## MnCo (Pmma), -0.5% biaxial strain in the (001) plane
MEAM (force field) results
lowest optical phonon frequency at Γ (imaginary shown as negative): 125.0 cm-1

## Ca$_3$MgO$_4$ (Cmmm), +0.8% uniaxial strain along [001]
r2SCAN+D3(BJ) results
remark: without LO-TO splitting
highest optical phonon frequency at Γ: 542 cm-1

## MgCuAs (P6$_3$/mmc)
hybrid DFT (HSE06) results
remark: doubtful
theoretical bandgap: 0.24 eV

## Pt$_2$RhAl (P4/mmm)
DFT (r2SCAN) results
remark: without LO-TO splitting
highest optical phonon frequency at Γ: 239 cm-1

## osmium tetraoxide (OsO$_4$) (I$\bar{4}$2m), at 4 GPa
DFT-LDA results
remark: without LO-TO splitting
highest optical phonon frequency at Γ: 1019 cm-1

## magnesium dicarbide (MgC$_2$) (P4$_2$/mnm), +1.6% biaxial strain in the (110) plane
DFT (r2SCAN) results
theoretical smallest direct gap: 3.355 eV

## Zr$_3$CuAu$_2$Ga$_3$Sn$_3$ (P$\bar{1}$)
DFT-LDA results
density of states within about 0.4 eV of the Fermi energy: 0.421 states/eV per atom

## Ba$_3$SrTa$_2$O$_9$ (P$\bar{3}$m1)
hybrid DFT (HSE06) results
theoretical smallest direct gap: 5.026 eV

## VCo (Pm$\bar{3}$m)
TPSS results
density of states within about 0.2 eV of the Fermi energy: 0.708 states/eV per atom
average band velocity magnitude at E$_F$: 2.905 10⁵ m/s
spin polarisation near the Fermi level: 70.55 %
largest local magnetic moment (spin contribution): 1.345 μ_B

## CaC2-type barium dioxide, +1.5% uniaxial strain along [001], other dimensions held
DFT (r2SCAN) results
remark: doubtful: two programs disagree under PBEsol
shortest Ba nearest-neighbour distance: 2.738 Å

## BeZn$_4$Se$_3$Te$_2$ (Imm2), -0.5% uniaxial strain along [010]
HLE17 results
theoretical smallest direct gap: 2.014 eV

## CdMg$_2$Se$_2$Te (Cmc2$_1$)
DFT (PBEsol) results
electron band mass: 0.15 m0

## ZrRhNiCu (Pmmm), +4.5% uniaxial strain along [001], other dimensions held
WC results
density of states within about 0.2 eV of the Fermi energy: 0.239 states/eV per atom
average band velocity magnitude at E$_F$: 3.486 10⁵ m/s

## In$_3$BNSb$_3$ (R3m)
r2SCAN+SOC results
enthalpy of formation: 0.29 eV/atom

## Pd$_2$PtSn (P4/mmm)
PBEsol+DMFT results
largest local d moment surviving at long times in the paramagnet: 0.013 μ_B
maximum short-time (τ = 0) d-shell moment: 0.705 μ_B
mass enhancement factor: 1.035

## MnIr$_2$ (Cmmm)
SevenNet-l3i5 (machine-learned potential) results
lowest optical phonon frequency at Γ (imaginary shown as negative): 90.52 cm-1

## Ag2SnCl6 (R-3)
vdW-DF3-opt1 results
V/N: 23.4 A^3/atom

## LuCoF$_6$ (R$\bar{3}$)
PET-OMat-S (machine-learned potential) results
lowest optical phonon frequency at Γ (imaginary shown as negative): 64.51 cm-1

## Zn5SSe3Te (R3m)
r2SCAN+rVV10 results
electron band mass: 0.14 m0

## Ti$_4$B$_2$PSe (P$\bar{6}$m2)
MACE-MPA-0 (machine-learned potential) results
remark: without LO-TO splitting
highest optical phonon frequency at Γ: 402 cm-1

## Lu2Si2O7 (Fd-3m)
DFT (PBEsol) results
remark: without LO-TO splitting
highest optical phonon frequency at Γ: 789 cm-1

## Mg2Zn4S5Se (P3m1)
evGW0@r2SCAN results
theoretical smallest direct gap: 3.407 eV

## ordered TiPdZnIn$_{0.5}$Al$_{0.5}$ (P$\bar{4}$m2)
DFT (r2SCAN) results
density of states within about 0.2 eV of the Fermi energy: 0.450 states/eV per atom

## La$_3$SbAs$_2$ (Immm)
DFT (PBEsol) results
V/N: 30.2 A^3/atom